Calculated properties

When the reaction O-H* + O-Mg(C5H5)* → (O)2Mg* + CpH (later ligand exchange; following O-H* + MgCp2 → O-Mg(C5H5)* + CpH; the grafted Mg is bonded to one O and one OH of the surface) on amorphous InGaZnO4 with 6.9 OH per nm² (1.16 nm² cell) is calculated with HSE06-D3(BJ)//r²SCAN+rVV10 (remark: r2SCAN+rVV10 missed its lab check on barriers; may be largely strain; one patch of a glass that a learned potential made), the activation energy E$_a$ is 0.78 eV, the reverse barrier from the adsorbed products is 0.37 eV and the overall kinetic barrier for reaction and desorption (largest cumulative climb between any state and a later one) is 1.29 eV.

We ran HSE06 ΔSCF on r²SCAN geometries on a vacancy of O in α-quartz SiO2 (P3221) (charge 0, atom: Si with 3 O at 1.63 to 1.64 Å and 1 Si at 2.41 Å, 1.4 Å from the defect) (remark: such values missed their lab check; the frozen core may make Si's shifts 10 to 20% too large) and found that its Si 2p core-electron binding energy shift (ΔCEBE) relative to the pristine lattice is -0.60 eV.